First-principles data

[r²SCAN] zinc-blende InP (F-43m), B on In's site next to interstitial H, charge -1, C3v symmetry, local vibrational mode: the 2nd highest of 7 found about its light atoms, a bend or wag of H across its bond to B, 2-fold degenerate (remark: the defect has a further local mode, which wasn't calculated): KE(defect H)/KE(mode) = 0.97
[r²SCAN] wurtzite ZnO (P63mc), Si on Zn's site next to Sn on Zn's site, charge +2, Cs symmetry, local vibrational mode: the 3rd highest of 6: KE(defect Si)/KE(mode) = 0.43, normalized kinetic energy distribution (KED) weight in the mode for a neighboring O atom 1.67 Å away from the defect's Si = 0.23, fraction of the mode's kinetic energy on an O atom 1.66 Å from the defect's Si (larger fraction of 2 such atoms) = 0.18, KE(O)/KE(mode) for O at 1.66 Å from defect Si (lower ratio of 2 such atoms) = 0.13, inclination to the c axis of the motion of the silicon atom in the defect = 68 deg